Computed values

With HSE06, we obtain for the silicon-carbon pair (Si_Hf–C_O) in monoclinic hafnium oxide (charge -1, spin 1/2, on the O site with 4 Hf at a mean 2.20 Å, about C1 symmetry, nucleus: O with 3 Hf at 2.03 to 2.14 Å, 3.06 Å from the atom with the most spin) (remark: this charge is never the stable one) an isotropic ¹⁷O hyperfine constant A_iso of -8.47 MHz, a ¹⁷O anisotropic HFCC A_aniso (A∥ = A_iso + 2A_aniso) of -3.69 MHz, a C_Q(¹⁷O) of -0.84 MHz, an asymmetry parameter of the electric-field-gradient (EFG) tensor of 0.24, a site spin magnetisation (Voronoi-cell integration) of 0.028 electrons and a spin-up minus spin-down s occupation in the atom's PAW sphere of 0.001 electrons.
With HSE06 on r2SCAN geometries, we obtain for an In atom (bonded to 6 O at 2.16 to 2.34 Å) in amorphous In-Ga-Zn oxide (In:Ga:Zn = 2:3:1) (defect-free, quenched sample 3) (remark: such values missed their lab check, which had only other elements; a learned potential made the glass) a ¹¹⁵In NQCC (C_Q) of 105 MHz.
With optB88-vdW//rev-vdW-DF2, we obtain for CH3C(O)CHCCH* dissociation into CH2C(O)CHCCH* + H* on ScSi(010) (Sc/Si termination, c < a < b setting) (remark: the same calculation in rev-vdW-DF2 missed its lab check) an intrinsic activation energy of the surface step, from the adsorbed reactant of 1.02 eV.
With HISS, we obtain for a Si monovacancy near the interface between Si3N4 and Si(001) (9.3 Å deep on the Si side of interface 1, 4 Si bonds at the site) (remark: one site in one model; a nearby site is lower; a lower state of another sort isn't counted; the defect moves or rebonds away from this site; the same calculation in HSE06 missed its lab check) a (0/-1) charge transition level above the Si VBM of 0.75 eV.
With HSE06, we obtain for a near-interface Ga dangling bond with three N back-bonds at SiO2 on both polar faces of Al0.25Ga0.75N (0.6 Å into the Al0.25Ga0.75N from interface 1, the metal face, (0001), of Al0.25Ga0.75N against SiO2, total charge 0, reaction: Ga-H + H′2 → Ga-H′ + HH′) (remark: one path at one site in one model; not checked against measurements) an initial-state energy relative to the isolated neutral passivated site and gas-phase H2 of 0.04 eV and an energy of the final configuration relative to an isolated uncharged passivated centre and one H2 molecule in vacuum of 0.04 eV.
Calculations on interstitial Cl inside the layer in free-standing monolayer ZrNCl (β) with dielectric-dependent range-separated hybrid r2SCAN (remark: a further charge may be stable; its charges may be different centres) yield a stable defect charge q (E_F = midgap) of 1 e, a stable charge state, max. of 2 e and a smallest stable q (signed) of -1 e.
With PBEsol, we obtain for monoclinic (P21/c) HfO2 with K on 6.25% of the cation sites and compensating vacancies on 4.69% of the O sites (stress-free, one quasi-random Hf30K2O61 cell) (remark: not checked against measurements) a mean electronic dielectric constant of 4.78.
Calculations on one impact of a neutral 25 eV Xe atom on Br-passivated 2×1 Si(100) surface with each dimer atom capped by a single Br (normal incidence at 0 K, aimed 0.1 Å off the highest Si, the path missing an Br 2.1 Å above the top by 0.77 Å and a top-level Si by 0.10 Å, when the force on the projectile is largest) with RPBE on r2SCAN geometries (remark: not checked against measurements; one trajectory, not a mean) yield a P.E. w.r.t. the resting slab and a non-interacting projectile of 10.04 eV.
With binary-encounter-Bethe (BEB) theory on G0W0 levels//ωB97X-D3(BJ), we obtain for gaseous TeBr4 (name: tellurium tetrabromide) (remark: not checked against measurements) an ionization rate constant K_iz for Maxwellian electrons at T_e = 2 eV of 8.9e-16 m³/s, an ionization rate constant K_iz for Maxwellian electrons at T_e = 3 eV of 6.9e-15 m³/s, an ionization rate constant K_iz for Maxwellian electrons at T_e = 5 eV of 4.1e-14 m³/s and an ionization rate constant K_iz for Maxwellian electrons at T_e = 10 eV of 1.9e-13 m³/s.
Calculations on aluminum-site scandium in Al7GaN8 (Cm) (alloy with ordered site occupancy, 2a crystallographic site with 4 adjacent nitrogen atoms, 1.90 Å away on average) with r2SCAN yield a Bader charge of the Sc atom in charge state 0 of 1.89 e.
Calculations on polar orthorhombic (Pca21) ZrO2 with Y on 6.25% of the cation sites and V on 6.25% of the cation sites (stress-free, one quasi-random Zr28Y2V2O64 cell, single domain, axis 1 the long one and 3 along the polarization as counted from fluorite) with HSE06 (remark: not checked against measurements; the polar phase is strongly distorted) yield an elastic constant C11 of 240 GPa, an elastic constant C22 of 354 GPa, an elastic constant C33 of 386 GPa, an elastic constant C23 of 135 GPa, an elastic constant C13 of 80 GPa and an elastic constant C12 of 107 GPa.
Calculations on the decomposition of CH3CH2I* to CH3CHI* + H* on the (110) surface of molybdenum precovered with ethylbenzene at 1.7 molecules per square nanometer (1.75 nm² cell, PhEt: ethylbenzene) with r2SCAN+rVV10//rev-vdW-DF2 (remark: the same calculation in rev-vdW-DF2 missed its lab check on clean surfaces' barriers; the barrier may be far too high, as the path may not begin at the reactant's lowest pose; the layer rearranges into a higher form than its reference, and a lower one may exist; the search may have missed a lower arrangement of the layer; the path may rise further; any barrier to entering the layer is left out; only an estimate, as no saddle converged; further bonds break past the saddle; the top lies below the separated reactants or products) yield an apparent activation barrier, referenced to the gas-phase reactant of -0.88 eV.
Calculations on the reaction N-Zr(NEtMe)3* + N2H4 → N-Zr(NEtMe)2(NHNH2)* + HNEtMe (co-reactant's ligand exchange; following N-H* + Zr(NEtMe)4 → N-Zr(NEtMe)3* + HNEtMe; the grafted Zr is bonded to one NH and one NH2 of the surface) on β-Si3N4(0001) with 6.0 NH2 and 6.0 NH per nm² (1.50 nm² cell) with transition-state theory on HSE06-D3(BJ)//r2SCAN+rVV10 with a ωB97M-V cluster correction (remark: r2SCAN+rVV10 missed its lab check on barriers) yield a base-10 logarithm of the forward reaction rate constant (s⁻¹) from the adsorbed complex at 100 °C of -3.2, a base-10 logarithm of the forward reaction rate constant (s⁻¹) from the adsorbed complex at 200 °C of 0.2, a base-10 logarithm of the forward reaction rate constant (s⁻¹) from the adsorbed complex at 300 °C of 2.4 and a base-10 logarithm of the forward reaction rate constant (s⁻¹) from the adsorbed complex at 400 °C of 4.0.
Calculations on aluminum-site antimony in Al3GaP4 (P-43m) (atomically ordered alloy) with G₀W₀@r2SCAN + r2SCAN relaxation energies (remark: not converged with the cell's size; not checked against measurements) yield a (+2/+1) charge transition level above the VBM of 1.35 eV and a (+1/0) charge transition level above the VBM of 1.81 eV.
Calculations on a Zn atom (bonded to 4 O at 1.94 to 2.03 Å) (the lower in coupling of 2 such) in amorphous gallium-zinc oxide (1:5 Ga:Zn) (defect-free quenched configuration #7) with r2SCAN (remark: such values missed their lab check; a learned potential made the glass) yield an electric quadrupole interaction constant C_Q(⁶⁷Zn) of 16.0 MHz and an EFG tensor asymmetry of 0.20.
Calculations on anatase TiO2 (I41/amd) with Ta/(Ta+Ti) = 1.56% (4.6×10²⁰ cm⁻³) (without spin-orbit coupling, periodic arrangement of neutral dopant atoms, undoped bulk r2SCAN cell dimensions) with LAK on r2SCAN geometries (remark: not checked against measurements) yield a calculated E_g (undoped host) of 2.740 eV.
With PBEsol, we obtain for random substitution of copper by chlorine in Cu (copper) (Fm-3m) (5.8 defects per 100 lattice sites) a typical nearest-neighbour Cl–Cl separation of 3.09 Å, a typical interatomic distance from chlorine to the closest copper atom of 2.38 Å and a typical nearest-neighbour Cu–Cu separation of 2.47 Å.
With optB88-vdW//rev-vdW-DF2, we obtain for the reaction Ir(EtCp)(chd)* → Ir(chd)* + (EtCp)* on Ir(211) precovered with 7.7 NH per nm² (1.82 nm² cell, chd: 1,3-cyclohexadiene) (remark: the same calculation in rev-vdW-DF2 missed its lab check on clean surfaces' barriers; it binds differently on the clean surface) an E_TS(covered) − E_TS(clean), both relative to the gas phase of 3.33 eV.
Calculations on zinc blende AlN with Ga on 16.7% of the cation sites and La on 16.7% of the cation sites (stress-free, one quasi-random Al32Ga8La8N48 cell) with HSE06 on r2SCAN+rVV10 geometries (remark: not checked against measurements; sensitive to the k-mesh or electronic state) yield an energy difference from the wurtzite phase, E − E_wurtzite of 31.3 meV per formula unit.
Calculations on a Zn atom (bonded to 3 O; to 4 O without the defect; 1.64 Å from the defect) at an O vacancy (charge 0; the missing O was bonded to 2 In and 1 Zn; nearest metals In at 1.6 Å, Zn at 1.6 Å, In at 2.1 Å, Zn at 2.9 Å and Zn at 3.2 Å) in amorphous In-Zn oxide (In:Zn = 1:2) with HSE06 on r2SCAN geometries (remark: such values missed their lab check; a learned potential made the glass) yield an electric quadrupole interaction constant C_Q(⁶⁷Zn) of -10.9 MHz.
Calculations on an In atom (with a share of the trapped electrons; neighbours O at 2.14, 2.17, 2.21 and 2.39 Å; H at 2.30 Å; nearest metal Zn at 2.88 Å; 1.89 Å from the defect) at an O vacancy with one H 2.6 Å away (charge -1; as H on metal; the missing O was bonded to 2 In and 2 Zn; the metals nearest to the vacant site are Zn at 1.6 Å, In at 1.9 Å, In at 2.1 Å, Zn at 2.5 Å and Zn at 3.5 Å) in amorphous indium gallium zinc oxide with an atomic ratio of In:Ga:Zn = 2:1:1 with LAK on r2SCAN geometries (remark: such values missed their lab check, which had only other elements; a learned potential made the glass; metals trap two of the electrons, and in HSE06 such forms are almost never as stable as charge +1) yield a ¹¹⁵In NQCC (C_Q) of 234 MHz and an EFG tensor asymmetry of 0.44.
Calculations on scandium-site antimony in AlSc (Pm-3m) (chemical potentials bounded by the elemental phases or spontaneous vacancy formation, competing compounds not considered) with r2SCAN (remark: not checked against measurements; may not be converged with the cell's size) yield a heat of solution of bulk antimony at the Sc-rich limit of 2.03 eV and a heat of solution of bulk antimony at the Al-rich limit of 1.05 eV.
With r2SCAN, we obtain for indium diffusing interstitially in IrSi (iridium monosilicide) (Pnma) (b is the shortest and c the longest lattice vector) a q_Bader(In) at the transition state of 0.81 e, a magnetic moment of In at the transition state of 0 Bohr magnetons, a relaxation volume at the saddle point of 23.4 Å3, a nearest indium-iridium distance at the transition state of 2.51 Å and a nearest indium-silicon distance at the transition state of 2.56 Å.
Calculations on an O atom (of a hydroxyl; neighbours Ga at 1.90 Å (which has 4 O), In at 2.27 Å (6 O), In at 2.35 Å (6 O); H at 0.972 Å; 0.97 Å from the defect) at interstitial H (charge +1; as a hydroxyl; nearest metals Ga at 2.3 Å, In at 2.6 Å, Ga at 2.7 Å, In at 2.9 Å and In at 2.9 Å) in amorphous indium-gallium oxide (1:5 In:Ga) (broadening width 1 eV, energies corrected to reproduce the experimental peak in ZnO) with LAK with a full core hole on r2SCAN geometries (remark: not checked against measurements; a learned potential made the glass) yield a X-ray absorption cross-section σ at O K-edge peak 1 of 3 of 1.36 Mb, an O K-edge XANES peak height (absolute cross section, 2nd of 3 peaks) of 0.76 Mb and a peak absorption cross section σ_peak at the oxygen K edge (3rd peak out of 3) of 0.44 Mb.
With ωB97X-D3(BJ), we obtain for gaseous GaMe2(iPr-amd)⁻ (doublet, anion of: (N,N'-diisopropylacetamidinato)dimethylgallium) (remark: the ion is at best metastable) a minimum center–ligand bond length r(Ga–C) of 2.005 Å, a maximum Ga–C distance (central atom to ligand) of 2.017 Å, a central atom–ligand distance d(Ga–N) of 1.966 Å, an angle subtended at Ga by two C atoms of 113 °, an angle C-Ga-N of 117 ° and an angle subtended at Ga by two N atoms of 70 °.
Calculations on the etch step (*O)SiF3 + Cl(g) → *O• + SiClF3(g) (Cl• breaking the last Si-O back bond, from the Si side; once the site has reacted with 1 HF) on α-quartz SiO2(0001) with 9.7 F per nm² (1.44 nm² cell) with transition-state theory on HSE06-D3(BJ)//r2SCAN+rVV10 (remark: this method missed its lab check on barriers; semilocal DFT tends to lower or remove radicals' barriers) yield a log10 of the surface reaction rate constant in s⁻¹ at 25 °C, from the adsorbed state of -15.0 and a log10 of the surface reaction rate constant in s⁻¹ at 250 °C, from the adsorbed state of -3.4.
With r2SCAN, we obtain for bromine trapped by the hafnium vacancy in HfN (hafnium nitride) (Fm-3m) (Br neighbouring 6 N and 4 Hf, vacancy creation included, Br from HBr precursor giving off H2, Hf removed to its elemental phase) (remark: not checked against measurements) a solution energy E_sol excluding zero-point energy of 6.84 eV and a zero-point-corrected energy of solution ΔE_sol of 6.85 eV.
Calculations on the nitrogen-scandium pair (N_i–Sc_Ga) in GaN (gallium nitride) (charge state 0, C1 symmetry, close to Cs) with PBEsol at r2SCAN's lattice yield a N–N bond length at the defect of 1.339 Å.
Calculations on an In atom (bonded to 5 O; 2.69 Å from the defect) at interstitial H (charge +1; as a hydroxyl; nearest metals In at 2.5 Å, In at 2.6 Å, In at 2.7 Å, In at 2.8 Å and Zn at 2.9 Å) in amorphous indium-zinc oxide (5:1 In:Zn) with r2SCAN (remark: such values missed their lab check, which had only other elements; a learned potential made the glass) yield a ¹¹⁵In NQCC (C_Q) of -275 MHz and an EFG tensor asymmetry of 0.67.
With binary-encounter-Bethe (BEB) theory on G0W0 levels//ωB97X-D3(BJ), we obtain for gaseous MoI4 (name: molybdenum tetraiodide) (remark: not checked against measurements) an electron-impact total ionization cross section (TICS) at 10 eV of 0.616 Å², an electron-impact total ionization cross section (TICS) at 12 eV of 3.35 Å², an electron-impact total ionization cross section (TICS) at 15 eV of 9.09 Å², an electron-impact total ionization cross section (TICS) at 20 eV of 16.0 Å², an electron-impact total ionization cross section (TICS) at 30 eV of 23.7 Å² and an electron-impact total ionization cross section (TICS) at 50 eV of 27.7 Å².
Calculations on bond scission in Si2H6* yielding SiH3SiH2* + H* on Si-terminated HfSi(210) (axes chosen so that b < c < a) with harmonic transition-state theory on rev-vdW-DF2 (remark: this method missed its lab check on barriers; an adsorbate has partly split) yield a lg(k_fwd/s⁻¹) at 200 °C of 9.2, a lg(k_fwd/s⁻¹) at 300 °C of 9.9, a lg(k_fwd/s⁻¹) at 400 °C of 10.5 and a log10 of the reverse rate constant in s⁻¹ at 300 °C, per site at unit coverages of 7.8.
Calculations on Ta/Rh(100) (single adatom) with r2SCAN+rVV10 (remark: the adatom is metastable, as it's lower once it enters or rearranges the surface; the program warned about an electronic state) yield a d_min(adatom–Rh) at the lowest-energy adsorption site of 2.41 Å, a h_ad at the global-minimum site (zero at the clean surface's outermost atom) of 1.54 Å, a Bader charge at the most stable site of 1.18 e and an abs(μ_spin) on the adatom (Hirshfeld, lowest site) of 0.00 Bohr magnetons.